Calculated properties

Task: estimate the LAK on r2SCAN geometries result for an O atom (bonded to 2 Ga and 2 Zn; 3.98 Å from the defect) at interstitial H (charge -1; as a hydroxyl; nearest metals Ga at 2.3 Å, Ga at 2.5 Å, In at 2.7 Å, In at 2.9 Å and Ga at 2.9 Å) in amorphous InGaZnO4 (cooled at 3 K/ps) (remark: such values missed their lab check; a learned potential made the glass; it may ionize in a larger cell; metals trap two of the electrons, and in HSE06 such forms are almost never as stable as charge +1; includes a lasting rearrangement of the glass).
Answer: ¹⁷O NMR quadrupolar coupling parameter C_Q 3.22 MHz